Relaxed structures from a DFT study of the reaction PH3(g) → PH2* + H* (dissociative adsorption; PH2 goes to the In atom and H to the As atom) at a threefold atom at the trench's edge and the dimer atom that it bears (bare In and bare As) on clean InAs(001)-β2(2×4)

They can include metastable forms and reference structures, such as a clean host or a free molecule. Learned potentials proposed many of the starting structures, and made any amorphous part.

A slab (As56H27In44P), relaxed in r2SCAN+rVV10 with the first 56 atoms held:
128
Lattice="17.2042 0 0 0 17.2042 0 0 0 25" pbc="T T F"
H 0.987 0 6
H 3.314 0 6
H 7.615 0 6
H 9.589 0 6
H 11.916 0 6
H 16.217 0 6
H 3.314 4.301 6
H 5.288 4.301 6
H 7.615 4.301 6
H 11.916 4.301 6
H 13.89 4.301 6
H 16.217 4.301 6
H 0.987 8.602 6
H 3.314 8.602 6
H 7.615 8.602 6
H 9.589 8.602 6
H 11.916 8.602 6
H 16.217 8.602 6
H 3.314 12.903 6
H 5.288 12.903 6
H 7.615 12.903 6
H 11.916 12.903 6
H 13.89 12.903 6
H 16.217 12.903 6
As 2.15 0 6.994
As 6.452 0 6.994
As 10.753 0 6.994
As 15.054 0 6.994
As 2.15 4.301 6.994
As 6.452 4.301 6.994
As 10.753 4.301 6.994
As 15.054 4.301 6.994
As 2.15 8.602 6.994
As 6.452 8.602 6.994
As 10.753 8.602 6.994
As 15.054 8.602 6.994
As 2.15 12.903 6.994
As 6.452 12.903 6.994
As 10.753 12.903 6.994
As 15.054 12.903 6.994
In 2.15 2.15 8.514
In 6.452 2.15 8.514
In 10.753 2.15 8.514
In 15.054 2.15 8.514
In 2.15 6.452 8.514
In 6.452 6.452 8.514
In 10.753 6.452 8.514
In 15.054 6.452 8.514
In 2.15 10.753 8.514
In 6.452 10.753 8.514
In 10.753 10.753 8.514
In 15.054 10.753 8.514
In 2.15 15.054 8.514
In 6.452 15.054 8.514
In 10.753 15.054 8.514
In 15.054 15.054 8.514
As 12.896 2.112 9.973
As 0.048 2.249 9.965
As 4.325 2.176 10.027
As 8.621 2.255 10.018
As 8.621 6.339 10.024
As 4.326 6.42 10.029
As 12.896 10.712 9.969
As 4.325 10.78 10.026
As 0.049 10.856 9.964
As 8.62 10.858 10.019
As 4.326 15.023 10.029
As 8.621 14.959 10.025
As 12.971 6.447 10.136
As 17.193 6.418 10.127
As 12.971 15.044 10.135
As 17.191 15.014 10.13
In 8.695 8.599 11.35
In 8.7 0.01 11.369
In 4.386 -0.002 11.464
In 16.986 0.121 11.474
In 4.384 8.601 11.46
In 16.98 8.728 11.474
In 13.307 0.071 11.561
In 13.137 4.187 11.605
In 4.442 4.297 11.634
In 13.327 8.679 11.558
In 13.161 12.781 11.6
In 4.436 12.9 11.634
In 17.157 4.231 11.688
In 8.676 4.29 11.712
In 17.137 12.829 11.701
In 8.673 12.905 11.7
As 2.096 0.004 12.842
As 10.939 -0.001 12.801
As 2.096 8.61 12.839
As 6.569 8.599 12.846
As 10.944 8.609 12.793
As 6.567 -0.001 12.855
As 15.129 3.426 13.226
As 2.258 4.296 13.205
As 10.873 4.287 13.216
As 2.254 12.898 13.206
As 10.88 12.893 13.217
As 15.171 0.921 13.25
As 6.537 4.289 13.329
As 15.175 9.515 13.261
As 15.119 12.017 13.254
As 6.536 12.899 13.327
In 2.895 1.985 14.335
In 2.899 6.615 14.313
In 10.205 6.612 14.294
In 2.9 10.588 14.335
In 10.192 10.584 14.32
In 2.899 15.214 14.32
In 10.183 15.21 14.306
In 10.387 1.962 14.444
In 6.556 6.685 14.643
In 6.561 1.897 14.669
In 6.556 10.504 14.653
In 6.555 15.293 14.656
H 13.88 2.536 15.708
P 12.646 1.949 16.063
As 4.453 1.241 16.249
As 8.654 7.345 16.234
As 4.464 7.351 16.234
As 4.467 9.834 16.247
As 4.456 15.96 16.242
As 8.635 1.244 16.25
As 8.647 9.828 16.251
As 8.65 15.963 16.252
H 13.106 0.723 16.582
H 12.413 2.614 17.286

A slab (As56H27In44P), relaxed in r2SCAN+rVV10 with the first 56 atoms held:
128
Lattice="17.2042 0 0 0 17.2042 0 0 0 25" pbc="T T F"
H 0.987 0 6
H 3.314 0 6
H 7.615 0 6
H 9.589 0 6
H 11.916 0 6
H 16.217 0 6
H 3.314 4.301 6
H 5.288 4.301 6
H 7.615 4.301 6
H 11.916 4.301 6
H 13.89 4.301 6
H 16.217 4.301 6
H 0.987 8.602 6
H 3.314 8.602 6
H 7.615 8.602 6
H 9.589 8.602 6
H 11.916 8.602 6
H 16.217 8.602 6
H 3.314 12.903 6
H 5.288 12.903 6
H 7.615 12.903 6
H 11.916 12.903 6
H 13.89 12.903 6
H 16.217 12.903 6
As 2.15 0 6.994
As 6.452 0 6.994
As 10.753 0 6.994
As 15.054 0 6.994
As 2.15 4.301 6.994
As 6.452 4.301 6.994
As 10.753 4.301 6.994
As 15.054 4.301 6.994
As 2.15 8.602 6.994
As 6.452 8.602 6.994
As 10.753 8.602 6.994
As 15.054 8.602 6.994
As 2.15 12.903 6.994
As 6.452 12.903 6.994
As 10.753 12.903 6.994
As 15.054 12.903 6.994
In 2.15 2.15 8.514
In 6.452 2.15 8.514
In 10.753 2.15 8.514
In 15.054 2.15 8.514
In 2.15 6.452 8.514
In 6.452 6.452 8.514
In 10.753 6.452 8.514
In 15.054 6.452 8.514
In 2.15 10.753 8.514
In 6.452 10.753 8.514
In 10.753 10.753 8.514
In 15.054 10.753 8.514
In 2.15 15.054 8.514
In 6.452 15.054 8.514
In 10.753 15.054 8.514
In 15.054 15.054 8.514
As 12.896 2.124 9.974
As 4.325 2.179 10.026
As 0.049 2.254 9.964
As 8.62 2.252 10.018
As 8.62 6.346 10.023
As 4.325 6.422 10.029
As 12.896 10.699 9.973
As 4.325 10.779 10.026
As 0.049 10.854 9.964
As 8.62 10.86 10.017
As 8.621 14.95 10.023
As 4.326 15.023 10.029
As 12.97 6.445 10.137
As 17.191 6.413 10.13
As 12.969 15.048 10.135
As 17.194 15.016 10.125
In 8.699 0 11.36
In 8.691 8.605 11.353
In 4.384 0 11.46
In 16.983 0.121 11.468
In 4.38 8.602 11.463
In 16.979 8.725 11.472
In 13.325 0.081 11.551
In 13.163 4.196 11.618
In 4.432 4.299 11.635
In 13.327 8.662 11.576
In 13.162 12.779 11.588
In 4.436 12.9 11.634
In 17.139 4.228 11.7
In 8.669 4.295 11.703
In 17.142 12.833 11.694
In 8.675 12.902 11.704
As 2.097 0.008 12.838
As 6.568 -0.001 12.849
As 10.946 -0.001 12.801
As 2.093 8.608 12.844
As 6.566 8.6 12.849
As 10.935 8.61 12.791
As 15.125 3.395 13.245
As 2.252 4.299 13.211
As 10.872 4.285 13.216
As 15.122 12.037 13.246
As 2.255 12.899 13.204
As 10.884 12.893 13.216
As 15.18 0.895 13.257
As 6.533 4.296 13.327
As 15.18 9.538 13.254
As 6.537 12.898 13.325
In 2.898 1.985 14.336
In 10.191 1.977 14.324
In 2.905 6.617 14.32
In 10.206 6.613 14.298
In 2.898 10.59 14.334
In 10.194 10.586 14.323
In 2.896 15.218 14.315
In 10.195 15.211 14.309
In 6.554 15.292 14.65
In 6.553 1.902 14.658
P 13.964 6.457 14.708
In 6.561 6.691 14.651
In 6.56 10.505 14.656
H 15.308 6.51 15.158
H 13.595 5.423 15.607
H 13.535 7.508 15.562
As 4.463 1.231 16.25
As 8.66 7.348 16.243
As 4.467 7.362 16.241
As 4.468 9.845 16.247
As 4.459 15.953 16.238
As 8.647 15.95 16.247
As 8.643 1.228 16.256
As 8.65 9.83 16.256

A slab (As56H27In44P), relaxed in r2SCAN+rVV10 with the first 56 atoms held:
128
Lattice="17.2042 0 0 0 17.2042 0 0 0 25" pbc="T T F"
H 0.987 0 6
H 3.314 0 6
H 7.615 0 6
H 9.589 0 6
H 11.916 0 6
H 16.217 0 6
H 3.314 4.301 6
H 5.288 4.301 6
H 7.615 4.301 6
H 11.916 4.301 6
H 13.89 4.301 6
H 16.217 4.301 6
H 0.987 8.602 6
H 3.314 8.602 6
H 7.615 8.602 6
H 9.589 8.602 6
H 11.916 8.602 6
H 16.217 8.602 6
H 3.314 12.903 6
H 5.288 12.903 6
H 7.615 12.903 6
H 11.916 12.903 6
H 13.89 12.903 6
H 16.217 12.903 6
As 2.15 0 6.994
As 6.452 0 6.994
As 10.753 0 6.994
As 15.054 0 6.994
As 2.15 4.301 6.994
As 6.452 4.301 6.994
As 10.753 4.301 6.994
As 15.054 4.301 6.994
As 2.15 8.602 6.994
As 6.452 8.602 6.994
As 10.753 8.602 6.994
As 15.054 8.602 6.994
As 2.15 12.903 6.994
As 6.452 12.903 6.994
As 10.753 12.903 6.994
As 15.054 12.903 6.994
In 2.15 2.15 8.514
In 6.452 2.15 8.514
In 10.753 2.15 8.514
In 15.054 2.15 8.514
In 2.15 6.452 8.514
In 6.452 6.452 8.514
In 10.753 6.452 8.514
In 15.054 6.452 8.514
In 2.15 10.753 8.514
In 6.452 10.753 8.514
In 10.753 10.753 8.514
In 15.054 10.753 8.514
In 2.15 15.054 8.514
In 6.452 15.054 8.514
In 10.753 15.054 8.514
In 15.054 15.054 8.514
As 12.895 2.109 9.971
As 4.324 2.174 10.023
As 0.048 2.254 9.964
As 8.622 2.25 10.018
As 4.325 6.426 10.026
As 8.622 6.35 10.021
As 12.895 10.709 9.971
As 4.326 10.78 10.027
As 0.049 10.856 9.964
As 8.62 10.854 10.021
As 4.327 15.025 10.03
As 8.621 14.951 10.025
As 12.97 6.443 10.139
As 17.192 6.414 10.129
As 12.97 15.047 10.138
As 17.192 15.016 10.129
In 8.69 0 11.365
In 8.69 8.602 11.364
In 4.39 0 11.466
In 16.98 0.125 11.472
In 4.389 8.603 11.465
In 16.98 8.725 11.472
In 13.325 0.075 11.562
In 13.162 4.178 11.601
In 4.436 4.299 11.621
In 13.324 8.675 11.562
In 13.164 12.78 11.598
In 4.435 12.901 11.634
In 17.137 4.228 11.7
In 8.67 4.298 11.696
In 17.137 12.83 11.699
In 8.671 12.9 11.704
As 2.097 0.009 12.838
As 10.942 0.001 12.804
As 2.097 8.61 12.839
As 10.941 8.598 12.804
As 6.567 0.029 12.863
As 6.567 8.576 12.862
As 2.257 4.298 13.201
As 10.874 4.289 13.219
As 2.253 12.901 13.206
As 10.882 12.891 13.215
As 15.176 0.913 13.26
As 15.12 3.415 13.253
As 6.532 4.297 13.307
As 15.176 9.514 13.26
As 15.12 12.016 13.251
As 6.534 12.9 13.326
In 2.898 1.989 14.332
In 10.192 1.981 14.328
In 2.896 6.615 14.315
In 10.19 6.606 14.313
In 2.896 10.589 14.334
In 10.198 10.583 14.324
In 2.895 15.219 14.317
In 10.197 15.209 14.309
In 6.553 10.498 14.65
In 6.552 15.304 14.643
In 6.556 1.94 14.685
In 6.552 6.658 14.674
As 4.454 7.356 16.242
As 4.464 9.839 16.248
As 8.647 15.941 16.247
As 4.46 15.96 16.238
As 4.459 1.238 16.252
As 8.649 1.217 16.26
As 8.649 7.363 16.251
As 8.644 9.844 16.254
P 6.986 4.281 17.519
H 8.289 4.308 18.073
H 6.493 5.33 18.336
H 6.525 3.239 18.363
